With r2SCAN+rVV10//rev-vdW-DF2, we obtain for SiBr3I_ads → SiBr2I_ads + Br_ads on silicon-terminated TaSi2(10-12) (remark: not checked against measurements) a reaction energy (each species adsorbed separately) of -1.56 eV. Calculations on the reaction CH3Cl(g) → CH3* + Cl* (dissociative adsorption; CH3 goes to the C atom and Cl to the Si atom) at an atom of a step's edge and a top atom bonded to it (bare Si and bare C) on 4H-SiC(000-1) with single-bilayer steps and hydrogen passivation everywhere but the reaction site (2.62 nm² slab cell) with r2SCAN+rVV10 yield a C-C distance at the transition state (a bond that the reaction forms) of 3.30 Å, a Cl-Si distance at the transition state (a bond that the reaction forms) of 2.24 Å, a C-Cl distance at the transition state (a bond that the reaction breaks) of 2.26 Å and a lower bound on the transition state's imaginary frequency of 594 cm-1.